amorphous Co67Si20P13 alloy; r2SCAN (remark: a learned potential made the glass); density: 7.460 g/cm³; mean coordination: 11.8; mean bond length: 2.478 Å; formation energy: -0.213 eV/atom
amorphous Ni69B31 alloy; r2SCAN (remark: a learned potential made the glass); density: 8.005 g/cm³; mean coordination: 11.5; mean bond length: 2.322 Å; formation energy: -0.158 eV/atom